Simulation summary

A Ga atom (bonded to 5 O; 3.30 Å from the defect) at an O vacancy (charge +2; the missing O was bonded to 2 In and 1 Ga; nearest metals Ga at 2.0 Å, In at 2.1 Å, In at 2.5 Å, In at 3.0 Å and In at 3.2 Å) in amorphous In-Ga oxide (In:Ga = 1:2) was studied in HSE06 on r2SCAN geometries (remark: such values missed their lab check; a learned potential made the glass), where its ⁷¹Ga quadrupole coupling constant (C_Q) equals 16.4 MHz. Within HSE06 on r2SCAN geometries, an O atom (bonded to 1 Ga and 2 Zn; 3.65 Å from the defect) at an O vacancy holding two H (charge +2; as one H on metal and a hydroxyl; the missing O was bonded to 2 In and 2 Zn; nearest metals In at 1.9 Å, Zn at 2.1 Å, Zn at 2.2 Å, Ga at 3.1 Å and In at 3.2 Å) in amorphous indium gallium zinc oxide with an atomic ratio of In:Ga:Zn = 1:1:4 (remark: such values missed their lab check; a learned potential made the glass) is found to have a ¹⁷O quadrupolar coupling constant C_Q of 5.30 MHz.